Calculated properties

We ran r²SCAN on Al substituting for Sn (site 2 of 3) in AuCu2Sn3 (P-3m1) (1 in 18) and found that its energy of substitution is -0.20 eV. We ran PET-MAD-S 1.6 (machine-learned potential) on TaRuSi (Pnma) and found that its incompressibility is 212 GPa. We ran rigid-ion Morse (force field) on the (100) surface of Zn2SiO4 (I-42m) (4.7 Å film) and found that its γ_surf is 1.22 J/m². We ran GGA-PBEsol on the (001) orthorhombic CsAuTe surface (Pmma, orthorhombic) (slab thickness = 14.5 Å) and found that its calculated smallest valence-to-conduction band gap at the same k-point is 1.126 eV. When Ni substituting for Zn in orthorhombic ZnSiN2 (Pna21) (1 in 8) is calculated with r²SCAN, the total spin moment per cell is 2 μB and the highest spin magnetic moment among all atomic sites is 1.555 μB. We ran HISS on the (001) orthorhombic Mn6Co5Pt surface (Immm, orthorhombic) (slab thickness = 18.2 Å) (remark: doubtful: it includes the strain energy of another functional's geometry) and found that its γ_surf is 0.88 J/m². When monoclinic La4GaSb (C2/c, monoclinic) is calculated with r²SCAN, the electronic density of states near the Fermi level (within about 0.4 eV) is 1.003 states/eV per atom. We ran HSE on the (001) surface of Zr2O (P42/mnm) (8.1 Å film) and found that its work function φ is 3.27 eV. We ran WC on the (001) orthorhombic titania surface (Pnma, orthorhombic) (slab thickness = 9.0 Å) (remark: doubtful: it includes the strain energy of another functional's geometry) and found that its γ_surf is 0.81 J/m². As measured, TiO2 (rutile, P42/mnm) has a mean surface energy of 2.2 J/m² (calorimetry). When monoclinic MgCdS2 (Cm, monoclinic) is calculated with GGA-PBEsol, the ΔH_f is -1.02 eV/atom. We ran r²SCAN on the (110) surface of Ti3Ru2 (P4/mmm) (8.6 Å film) and found that its work function φ is 4.41 eV. When a palladium dopant on a germanium site in thortveitite-type scandium pyrogermanate (sublattice concentration 1/6) is calculated with HSE, the calculated widest DOS gap near the Fermi level E_F is 2.115 eV and the calculated E_LUMO − E_HOMO is 2.115 eV.